{"compound": "Ba2CuO2Br", "space_group": "Pmmn", "method": "r2SCAN+rVV10", "density [g/cm³]": 4.91, "energy above competing phases [meV/atom]": 55, "cohesive energy [eV/atom]": 4.85}
{"compound": "Ca(PF6)Cl", "space_group": "P-1", "method": "r2SCAN", "density [g/cm³]": 2.74, "energy above competing phases [meV/atom]": -4, "cohesive energy [eV/atom]": 4.38}